DFT results

Q: What does r2SCAN+rVV10 give for HfCl4 adsorbed on a full inhibitor layer of trichloro(propyl)silane (bound by Si(nPr)Cl3 → SiC3H7Cl* + 2 Cl*; 1.3 per nm²) on bare Ru(0001) (1.57 nm² cell) (remark: the inhibitors move aside, over an unknown barrier)?
A: The shortest distance from the molecule's Hf to the surface's Ru is 2.75 Å, the shortest distance from the molecule's Hf to an inhibitor's Cl is 2.49 Å, the height of the precursor's Hf above the undisturbed layer's top heavy atom is -3.2 Å and the net Bader charge of the adsorbed molecule is -0.12 e.